compound; case; method; remark; vertical level for charge -1 → -2 above the VBM of orthorhombic HfO2 [eV]; lattice relaxation energy following the vertical -1 → -2 transition [eV]; vertical level for charge -2 → -1 above the VBM of orthorhombic HfO2 [eV]; lattice relaxation energy following the vertical -2 → -1 transition [eV]; mass-weighted displacement ΔQ between charge states -1 and -2 [amu^½ Å]
interstitial-type O defect near the interface of an orthorhombic HfO2(100) layer on non-crystalline SiO2; depth of 4.8 Å in amorphous SiO2 from interface 1, 2 Si neighbor(s) in charge state 0, 2 Si neighbor(s) in charge state -2; HSE06; "one site in one model; a metastable level; the defect moves or rebonds away from this site; its depth differs with its charge; this method missed its lab check; includes rebonding"; 4.87; 2.33; 0.51; 2.03; 9.2